Calculated properties

Crystal & Symmetry & Case & Method & Remark & Result \\
\hline
gaseous bis(cyclopentadienyl)iron (FeCp2) & - & C atom (bonded to H, 2 C and Fe; one of 10 alike), one molecule in free space & RPBE ΔSCF on r2SCAN+rVV10 geometries & - & binding energy E_b of the carbon 1s level with respect to the vacuum level on a scale anchored to one measured peak 289.99 eV; C 1s core-level shift with respect to C bound to 4 H atoms in gaseous CH4 -0.85 eV \\
ordered Hf0.5Zr0.5O2 & Cmmm, #65 & silicon interstitial (Si(i)) & r2SCAN with HSE06 band edges & a lower state may be missing; a further charge may be stable & most positive stable charge 4 e; minimum stable charge q_min -4 e \\
H atom adsorbed on Ru(0001) at a CO precoverage of 7.9 nm⁻² & - & cell cross-section 1.02 nm^2 & r2SCAN+rVV10//rev-vdW-DF2 & the same calculation in rev-vdW-DF2 missed its lab check on clean surfaces & H2(g)-referenced formation energy -0.58 eV; coverage-induced change in adsorption energy from the clean surface (positive if weaker) 0.15 eV \\
dissociative electron attachment to gas-phase SiClI yielding I⁻ and SiCl & - & - & r2SCAN-D4//ωB97X-D3(BJ) & not checked against measurements & 0 K thermochemical limit for the reaction -0.04 eV \\
elementary step SiCl2* + * → SiCl* + Cl* on Ni(111) & - & - & harmonic transition-state theory on rev-vdW-DF2 & this method missed its lab check on barriers & log10 of the forward rate coefficient in s⁻¹ at 200 °C 11.2; log10 of the forward rate coefficient in s⁻¹ at 300 °C 11.4; log10 of the forward rate coefficient in s⁻¹ at 400 °C 11.5; log10 of the site-normalized backward rate constant in s⁻¹ at unit coverages, 300 °C 6.8; log10 of the fraction of gas-phase collisions with the surface that lead to reaction at 300 °C 0.0 \\
polar orthorhombic (Pca21) HfO2 with Sc on 6.25% of the cation sites and compensating vacancies on 1.56% of the O sites & - & (001) film at -2% biaxial strain, one quasi-random Hf30Sc2O63 cell & r2SCAN+rVV10 & - & average Bader charge of Sc 2.11 e; average Bader charge of Hf 2.72 e; average Bader charge of O -1.36 e \\
Rh2B & Pnma, #62 & - & optB88-vdW//rev-vdW-DF2 & not checked against measurements & Gibbs free energy of formation at 200 °C (harmonic approximation) -0.213 eV atom⁻¹; Gibbs free energy of formation at 300 °C (harmonic approximation) -0.218 eV atom⁻¹; Gibbs free energy of formation at 400 °C (harmonic approximation) -0.224 eV atom⁻¹ \\
P42/nmc-phase Hf0.5Zr0.5O2 with 12.5% Al and 6.25% Ti cation substitution, compensated by vacancies on 3.12% of the O sites & - & stress-free, Hf13Zr13Al4Ti2O62 SQS supercell, one configuration & DFT-HSE06 & the same calculation in r2SCAN+rVV10 missed its lab check; the tetragonal cell is distorted, and is tetragonal only on average & mean static dielectric constant at fixed strain 28.8; lowest principal low-frequency permittivity at constant strain, electronic plus ionic 18.2; intermediate principal value of the clamped static dielectric tensor 30.7; largest principal static dielectric constant at fixed strain 37.4 \\
an isolated pair of neutral Hf and Ir atoms & - & lowest electronic state found, classical scattering by the repulsive part of the potential, by centre-of-mass energy & scalar-relativistic PBE0 & not checked against measurements & momentum-transport cross section for collisions at 100 eV 5.01 Å²; momentum-transport cross section for collisions at 300 eV 3.47 Å²; momentum-transport cross section for collisions at 1000 eV 2.13 Å²; momentum-transport cross section for collisions at 3000 eV 1.27 Å² \\
Si(NH2)(OH)2-NHSiH3 + H3PO4 reaction in water (Si–N bond breaking, silicon nitride cluster model) & - & 3 additional explicit H₂O, etchant at 1 mol L⁻¹, associative reaction path & LC-ωPBE-D3(BJ)/SMD//B3LYP-D4 & this method missed its lab check & Gibbs free energy of association of the separated reactants into the reactant complex at 25 °C -12.7 kJ mol⁻¹; Gibbs free energy of the first transition state (Si-O bond formation) relative to the separated reactants at 25 °C 10.8 kJ mol⁻¹; free energy of intermediate 1 (adduct) at 25 °C with respect to the separated reactants -39.1 kJ mol⁻¹; Gibbs free energy of the second transition state (H transfer) relative to the separated reactants at 25 °C -14.1 kJ mol⁻¹; relative Gibbs energy of the adduct INT2 (25 °C, separated reactants as zero) -39.9 kJ mol⁻¹; Gibbs energy ΔG of the Si–N bond-breaking transition state TS3 at 25 °C referenced to infinitely separated reactants -13.6 kJ mol⁻¹ \\
indium gallium zinc oxide (InGaZnO4) & P2/m, #10 & missing gallium atom (v(Ga)), Ga and Zn ordered in rows, charge -2, spin 1/2, about Cs symmetry, nucleus: O with 3 In at 2.09 to 2.10 Å, 3.22 Å from the atom with the most spin & r2SCAN on HSE06 geometries & this charge is never the stable one; a lower, rearranged state exists; the state is in doubt; in a test radical the isotropic part was over 25% off the all-electron value & isotropic hyperfine interaction with the oxygen-17 nucleus -8.84 MHz; axial component of the ¹⁷O hyperfine tensor, (A∥ − A_iso)/2 -7.32 MHz \\
t-phase ZrO2 (P42/nmc) with 12.5% La (cation-site basis) and 3.12% compensating O vacancies (O-site basis) & - & ε_xx = ε_yy = +2% referred to the polar phase's (111) plane, this phase's own lowest-energy orientation, one SQS realization, Zr28La4O62 & DFT-PBEsol & the same calculation in r2SCAN+rVV10 missed its lab check; the tetragonal cell is distorted, and is tetragonal only on average & mean static dielectric constant at fixed strain 29.4; static permittivity normal to the film at fixed strain, with its fourfold axis at about 55° to the film's normal 26.2; lowest principal low-frequency permittivity at constant strain, electronic plus ionic 23.4; intermediate principal value of the clamped static dielectric tensor 30.9; largest principal static dielectric constant at fixed strain 33.9 \\
ruthenium monosilicide (RuSi) & Pm-3m, #221 & Si lattice sites left vacant at random, 12% of Si sites, equivalent to 6.1 per 100 total lattice sites & LDA on PBEsol geometries & - & electronic density of states at the Fermi energy, N(E_F) 0.46 states/(eV atom) \\
the reaction NH3* → NH2* + H* on Mo(110) precovered with 2.3 (Cp) per nm² & - & 1.75 nm² cell & RPBE//rev-vdW-DF2 & the clean surface's cell may differ in width & change in transition-state energy from the clean surface, with both energies relative to the gas 0.37 eV \\
wurtzite CoO(0001) with 5.7 bridging OH per nm² (a model of cobalt's native oxide) versus methylated amorphous SiO2 (a model of SiOCH), with 2.8 Si-CH3 and 1.4 OH per nm² & - & initial uptake of bis(ethylcyclopentadienyl)ruthenium after the inhibitor acetylacetone (enol) (100 Pa; a full layer wherever it stays), at 10 Pa precursor & transition-state theory on HSE06-D3(BJ)//r2SCAN+rVV10 (no better than guessing on published processes) & r2SCAN+rVV10 missed its lab check on sticking probabilities; first steps on ideal surfaces, not a film's selectivity; one patch of a glass that a learned potential made; the slab may have a lower form; this approach missed its lab check on selectivity; uptake on SiOCH may be too high; uptake on oxidised Co is rough & log₁₀ of the uptake-rate ratio of oxidized Co to SiOCH at 250 °C -13.3; log₁₀ of the uptake-rate ratio of oxidized Co to SiOCH at 350 °C -11.9 \\
IrAl & Pm-3m, #221 & 1/2[1-11](110) slip, 2% biaxial tensile strain in the plane & DFT-r2SCAN & not checked against measurements & maximum restoring stress, relaxation along the plane normal only 12.69 GPa; GSFE at full slip (normal relaxation only) 1612 mJ/m² \\
rock salt Al0.75Sc0.25N with Y on 16.7% of the cation sites & - & stress-free, one quasi-random Al28Sc12Y8N48 cell & DFT (LDA) & the same calculation in r2SCAN+rVV10 missed its lab check & total energy difference with respect to the wurtzite phase 56.7 meV per formula unit \\
uncovered (111) face of copper & - & In atom (in ClIn; bonded to Cl, and to 3 Cu of the surface) of reacted InCl3 (split into ClIn (on Cu) and 2 × Cl (on Cu)), surface concentration Γ = 1.14 nm⁻² & r2SCAN on r2SCAN+rVV10 geometries & other products may be lower & ground-state QTAIM charge of In 0.82 e; Q_Bader of In (final state, incl. core-hole charge) 0.79 e; change in adsorbate Bader electron population from the ground state to the core-hole state (overestimates electron transfer) 1.01 \\
reaction Rh(acac)(cod)* → Rh(cyclo[CH2CH2CHCHCH2CHCHCH])(acac)* + H* on Rh(111) precovered with 0.6 acac per nm² & - & 1.57 nm² cell, acac: acetylacetonate, cod: 1,5-cyclooctadiene & RPBE//rev-vdW-DF2 & - & transition-state energy referenced to the vapor-phase reactant 1.63 eV; change in transition-state energy from the clean surface, with both energies relative to the gas 0.07 eV \\
neutral loss of NH2 on electron ionization of gaseous Ta(NH2)2 (products: Ta(NH2)⁺ + NH2 + 2 e⁻) & - & - & PBE0-D3(BJ)//ωB97X-D3(BJ) & not checked against measurements; a ground state's spin is unsure & 0 K thermochemical limit for the reaction 11.08 eV \\
gas-phase reaction HF + SiH(OSiH3)3 → H2 + SiF(OSiH3)3 & - & second reactant: a molecular model of a hydride; surface modeled: silica & PBE0-D3(BJ)//ωB97X-D3(BJ) & not checked against measurements & enthalpy change from reactants to products at 298 K -137.8 kJ mol⁻¹ \\
the reaction CH3I* → CH3* + I* on Al/Co-terminated CoAl(110) & - & - & harmonic transition-state theory on rev-vdW-DF2 & this method missed its lab check on barriers; the program warned about an electronic state & log10 of the forward rate coefficient in s⁻¹ at 200 °C 8.3; log10 of the forward rate coefficient in s⁻¹ at 300 °C 9.2; log10 of the forward rate coefficient in s⁻¹ at 400 °C 9.8; log10 of the site-normalized backward rate constant in s⁻¹ at unit coverages, 300 °C -5.0; log10 of the fraction of gas-phase collisions with the surface that lead to reaction at 300 °C 0.0 \\
surface monovacancy on fcc Al(111) & - & without surface reconstruction & DFT-r2SCAN & not checked against measurements & formation energy with respect to the bulk 0.64 eV \\
c-diindium trioxide & - & nitrogen–nitrogen complex (N(O)–N(O)), charge +3, spin 1/2, about C1 symmetry, nucleus: In with 5 O at 2.09 to 2.20 Å and 1 N at 2.45 Å, 3.25 Å from the atom with the most spin & DFT-HSE06 & the isotropic part lacks core polarization & A(¹¹⁵In) principal value (smallest in magnitude) 133 MHz; A(¹¹⁵In) principal value (second largest in magnitude) 135 MHz; largest-magnitude principal value of the ¹¹⁵In hyperfine tensor 185 MHz \\
wurtzite ZnO & P63mc & Co on Zn's site & DD-RSH-CAM & less sure for a partly filled d or f shell; the host's gap may be too wide; this method missed its lab check & (0/+) donor level above the valence band 2.05 eV; (0/+) donor level below the conduction band 1.89 eV \\
In-Ga-Zn oxide (amorphous, 1:3:2 metal atomic ratio) & - & O atom (neighbours Ga at 1.93 Å (which has 4 O), Ga at 1.96 Å (4 O), Ga at 1.99 Å (4 O), In at 2.44 Å (4 O); 2.37 Å from the defect) at an O vacancy holding two H (charge 0; as two H on metals; the missing O was bonded to 2 In and 1 Ga; nearest metals In at 1.8 Å, Ga at 1.8 Å, In at 2.3 Å, Ga at 3.1 Å and Ga at 3.2 Å) & r2SCAN ΔSCF & not checked against measurements; a learned potential made the glass & ΔE_B(O 1s) with respect to the pristine-film O average 0.41 eV \\
gas-phase dissociative ionization e⁻ + OiPr → Me2CO + H⁺ + 2 e⁻ & - & parent molecule: isopropoxyl radical & CCSD(T)//ωB97X-D3(BJ) & not checked against measurements & 0 K thermochemical limit for the reaction 14.03 eV \\
In-Ga-Zn oxide (amorphous, 10:1:1 metal atomic ratio) & - & O atom (bonded to 4 In; 3.35 Å from the defect) at an O vacancy holding one H (charge -1; as H on metal; the missing O was bonded to 3 In; nearest metals In at 2.1 Å, In at 2.2 Å, In at 2.3 Å, In at 2.6 Å and In at 3.6 Å) & DFT-r2SCAN & not checked against measurements; a learned potential made the glass; it may ionize in a larger cell; metals trap two of the electrons, and in HSE06 such forms are almost never as stable as charge +1; without the cell's charged background, about 0.2 eV higher per unit of positive charge; with the core hole its sign may differ & initial-state oxygen 1s core-electron binding energy minus its mean value in the film without defects 0.07 eV; change in the atom's initial-state O 1s binding energy on introducing the defect -0.06 eV \\
gaseous 1-C4F8 & - & name: octafluoro-1-butene & ωB97X-D3(BJ) & - & zero-point energy E_ZP 1.287 eV \\
β-Ga2O3 (C2/m) with Sn on 4.17% of the Ga sites (1.6×10²¹ cm⁻³) & - & periodic array of neutral dopants, site beside 6 O, at the undoped r2SCAN lattice, site symmetry m & DFT-r2SCAN & not checked against measurements & spin-orbit correction to the Fermi energy measured from the conduction band minimum of the undoped host with rigid bands at the same electron density 0.000 eV \\
CaPb & P4/mmm, #123 & - & DFT-r2SCAN & the lattice has imaginary phonons at 295 K in one or more functionals & lattice parameter a 3.580 angstrom; unit cell dimension c 4.595 angstrom \\
methylated a-SiO2 representing SiOCH, with surface densities of 2.8 nm⁻² for Si-CH3 and 1.4 nm⁻² for OH & - & bis(ethylcyclopentadienyl)ruthenium adsorbed on a full inhibitor layer of (diethylamino)trimethylsilane (bound by SiMe3(NEt2) + H* → SiC3H9* + C4H11N; 0.7 per nm²), 1.45 nm² periodic slab, gas held at 10 Pa & transition-state theory on r2SCAN+rVV10 & not checked against measurements; one patch of a glass that a learned potential made; the slab may have a lower form; with estimated vibrations & log10 of the equilibrium fractional coverage by the intact molecule at 250 °C, ignoring reactions -7.9 \\